According to DFT (r2SCAN), an O atom (bonded to 1 In, 1 Ga and 1 Zn; 1.98 Å from the defect) at interstitial H (charge -1; as a hydroxyl; nearest metals Ga at 2.4 Å, Ga at 2.6 Å, Zn at 2.7 Å, Ga at 2.8 Å and In at 3.0 Å) in amorphous In-Ga-Zn oxide (In:Ga:Zn = 1:4:1) (remark: not checked against measurements; a learned potential made the glass; it may ionize in a larger cell; metals trap two of the electrons, and in HSE06 such forms are almost never as stable as charge +1; without the cell's charged background, about 0.2 eV higher per unit of positive charge; with the core hole its sign may differ) has an initial-state O 1s binding energy relative to the average for oxygen in the defect-free film of -0.21 eV and an initial-state contribution to the O 1s binding energy shift, referenced to the same atom with no defect present of 0.13 eV.